Calculations on rutile SnO2 (space group P42/mnm) (+0.75% uniaxial strain along [001]) with rigid-ion Morse (force field) yield a lowest optical phonon at the zone centre (negative if imaginary) of 171.7 cm⁻¹.